DFT results

[ωB97X-D3(BJ)] WOF₄ + BCl₃ → WOClF₃ + BCl₂F TS (ligand exchange, gas phase), singlet path, step 1 of 2: length of the W–F bond that is cleaved in the reaction = 1.97 Å, MBO of the W–F bond that breaks in the reaction = 0.62, length of the B–Cl bond that is cleaved in the reaction = 1.86 Å, MBO of the B–Cl bond that breaks in the reaction = 0.98, W–Cl distance (bond formed in the reaction) = 2.72 Å, bond order (Mayer) of the W–Cl bond formed on going from reactants to products = 0.33